DFT results

compound & system & method & remark & lg of the uptake rate on surface-oxidised Cu relative to that on SiO$_{2}$, at 150 °C & lg of the uptake rate on surface-oxidised Cu relative to that on SiO$_{2}$, at 250 °C & lg of the uptake rate on surface-oxidised Cu relative to that on SiO$_{2}$, at 350 °C \\
\hline
(100) face of Cu$_{2}$O with 5.6 bridging OH groups per square nanometer, as a model of natively oxidized copper, against amorphous SiO$_{2}$ with 4.1 OH groups per square nanometer & initial uptake of dicarbonyl(cyclopentadienyl)(ethyl)ruthenium with no inhibitor, precursor at 10 Pa & transition-state theory on r²SCAN+rVV10 (no better than guessing on published processes) & this method missed its lab check on sticking probabilities; first steps on ideal surfaces, not a film's selectivity; one patch of a glass that a learned potential made; the slab has a lower form; this approach missed its lab check on selectivity; uptake on SiO2 is rough; uptake on oxidised Cu may be too high & -4.6 & -3.9 & -3.3 \\